First-principles data

At the r²SCAN+rVV10 on rescaled r²SCAN geometries level, interstitial S in Ta2N in P-31m (S takes a site of N and pushes that atom out, under 1 bar of S2, if no compound forms) (remark: not checked against measurements; the lowest interstitial has a host atom off its site, which may take a high barrier to reach; in the undisturbed crystal it would dissolve less, bind to vacancies more strongly and perhaps move faster) shows a log10 of the equilibrium concentration of dissolved S in atoms per host atom at 100 °C of -32.8, a log10 of the equilibrium concentration of dissolved S in atoms per host atom at 400 °C of -20.6 and a log10 of the equilibrium concentration of dissolved S in atoms per host atom at 800 °C of -14.9.

At the RPBE on rescaled r²SCAN geometries level, an interstitial sulfur atom in trigonal intermetallic Ni₂Al₃ in P3̄m1 (S on the Ni site with the host atom pushed off it, p(H₂S) = p(H₂) = 1 bar, assuming no compound formation) (remark: not checked against measurements; the lowest interstitial has a host atom off its site, which may take a high barrier to reach; in the undisturbed crystal it would dissolve less, bind to vacancies more strongly and perhaps move faster) shows a log10 of the equilibrium concentration of dissolved S in atoms per host atom at 100 °C of -23.0, a log10 of the equilibrium concentration of dissolved S in atoms per host atom at 400 °C of -13.7 and a log10 of the equilibrium concentration of dissolved S in atoms per host atom at 800 °C of -9.2.

According to PBEsol on rescaled r²SCAN geometries, an interstitial sulfur atom in cubic Ni₃Al (trinickel aluminide) in Pm3̄m (P_S₂ = 1 bar, solid solution only, compounds not considered) (remark: not checked against measurements; run without spin, though r2SCAN would give the crystal moments) has a log10 of the equilibrium concentration of dissolved S in atoms per host atom at 100 °C of -6.8, a log10 of the equilibrium concentration of dissolved S in atoms per host atom at 400 °C of -6.5 and a log10 of the equilibrium concentration of dissolved S in atoms per host atom at 800 °C of -6.3.

At the RPBE on rescaled r²SCAN geometries level, interstitial S in Ti in P63/mmc (under 1 bar of S2, if no compound forms) (remark: not checked against measurements; beyond the dilute limit, so only a formal value) shows a log10 of the equilibrium concentration of dissolved S in atoms per host atom at 100 °C of 22.7, a log10 of the equilibrium concentration of dissolved S in atoms per host atom at 400 °C of 10.2 and a log10 of the equilibrium concentration of dissolved S in atoms per host atom at 800 °C of 4.5.